First-principles data

compound, space group, method, remark, energy of mixing from SiGe and SiC in the F-43m structure [meV/atom]
Si2GeC, "P-4m2, no. 115", PW91, doubtful: the cell and its end members may not have kept one structure, 428.8